First-principles data

Task: estimate the LDA result for LiFeP (No. 129).
Answer: theoretical band gap Eg 0.0 eV